Simulation summary

compound & symmetry & system & functional & remark & result \\
\hline
Ga6Te5Se & - & freestanding sheet & LDA & doubtful & ionization energy 5.5 eV \\
MgCd2TeS2 & #9 & - & PBE+D3(BJ) & doubtful: it includes the strain energy of another functional's geometry & energy of mixing from MgCd2S3 and MgCd2Te3 in the Imm2 structure 8.377 meV/atom \\